When GaAl2F9 in P-3m1, #164 is calculated with PET-MAD-S 1.6 (machine-learned potential), the ΔH_f is -3.5 eV/atom.

When Cd4S3Se in P3m1 is calculated with MACE-MPA-0 (machine-learned potential), the ΔH_f is -0.6 eV/atom.

When AsSb3SeTe5 in Cm is calculated with PBE+D3(BJ), the ΔH_f is -0.1 eV/atom.

When NaAg4Bi2 in R-3m, #166 is calculated with SevenNet-0 (machine-learned potential), the ΔH_f is -0.1 eV/atom.

We ran optB88-vdW on VWMo2S8 in P-6m2, #187 (remark: doubtful: it includes the strain energy of another functional's geometry) and found that its ΔH_f is -1.1 eV/atom.

When In4PSb3 in Pmm2 is calculated with PBE, the ΔH_f is -0.1 eV/atom.

When half-Heusler ScNiSb in F-43m is calculated with PBEsol, the ΔH_f is -0.9 eV/atom.

When HfCrCN in P3m1, #156 is calculated with r2SCAN (remark: doubtful: it includes the strain energy of another functional's geometry), the ΔH_f is -0.4 eV/atom.

When NbTaC2 in P4/mmm, #123 is calculated with r2SCAN, the ΔH_f is -0.7 eV/atom.

When Li2TaNbO6 in P4/m, #83 is calculated with PBEsol (remark: doubtful: it includes the strain energy of another functional's geometry), the ΔH_f is -2.6 eV/atom.

We ran BLYP on ThHf2O6 in P-31m (remark: doubtful: it includes the strain energy of another functional's geometry) and found that its ΔH_f is -3.8 eV/atom.

We ran LDA on GeSiCSn in R3m and found that its ΔH_f is 0.3 eV/atom.

We ran PET-OMat-S (machine-learned potential) on CdMnSe2 in Cm, #8 and found that its ΔH_f is -0.5 eV/atom.

We ran PBEsol on ScFeGe in P-62m (spins ferromagnetic) (remark: doubtful: it includes the strain energy of another functional's geometry) and found that its ΔH_f is -0.6 eV/atom.

We ran rSCAN on Zr4AlPb in P-6m2, #187 (remark: doubtful: it includes the strain energy of another functional's geometry) and found that its ΔH_f is -0.4 eV/atom.

We ran PBEsol on Ga2Al3Sb2As3 in Cm, #8 (remark: doubtful: it includes the strain energy of another functional's geometry) and found that its ΔH_f is -0.2 eV/atom.

We ran LDA on KZnSb in P63mc and found that its ΔH_f is -0.3 eV/atom.

When HgZn2O3 in P3m1, #156 is calculated with PBE, the ΔH_f is -1.0 eV/atom.

We ran PBE on Ca2NF in R-3m, #166 and found that its ΔH_f is -2.0 eV/atom.

We ran LDA on LuBiTi2O6 in P4/mmm, #123 and found that its ΔH_f is -2.8 eV/atom.

When InGa2BP4 in P3m1, #156 is calculated with MACE-MPA-0 (machine-learned potential), the ΔH_f is -0.1 eV/atom.

When HfZrTi2Si8 in Amm2 is calculated with PET-OMat-S (machine-learned potential), the ΔH_f is -0.6 eV/atom.

When SnSi3O8 in Cmmm, #65 is calculated with MACE-MPA-0 (machine-learned potential), the ΔH_f is -2.4 eV/atom.

We ran PBEsol on Al3BP3Sb in P3m1, #156 and found that its ΔH_f is -0.1 eV/atom.

We ran PBE on LaAgO3 in P6_3cm, #185 and found that its ΔH_f is -1.8 eV/atom.

We ran PBEsol on TiSiN2O in Cc, #9 (remark: doubtful: it includes the strain energy of another functional's geometry) and found that its ΔH_f is -1.7 eV/atom.

We ran PBE on BaTiO2S in P4/mmm, #123 (remark: doubtful: it includes the strain energy of another functional's geometry) and found that its ΔH_f is -2.4 eV/atom.

When Mg2TlAl in F-43m, #216 is calculated with PBE, the ΔH_f is 0.1 eV/atom.

When GaAl3As3Sb in Ima2, #46 is calculated with PBE (remark: doubtful: it includes the strain energy of another functional's geometry), the ΔH_f is -0.3 eV/atom.

When RbAg2SbTe4 in I-42m, #121 is calculated with PBEsol, the ΔH_f is -0.1 eV/atom.

We ran PBE+D3 on AlBNP in P-6m2, #187 and found that its ΔH_f is -0.5 eV/atom.

When InCr2Fe3O9 in Cmcm, #63 is calculated with PBE+U, the ΔH_f is -1.9 eV/atom.